First-principles data

Formula  Space group  Case  Theory  Remark  Distance between Ag and its nearest neighbor P in the +1 charge state [Å]  Distance of the Ag atom from the lattice site, charge +1 [Å]  Distance between Ag and its nearest neighbor P in the 0 charge state [Å]  Distance of the Ag atom from the lattice site, charge 0 [Å]
GaAl3P4  P-43m  Ag on Ga's site, an ordered alloy  DFT-r2SCAN  this charge state isn't settled  2.49  0.01  2.45  0.07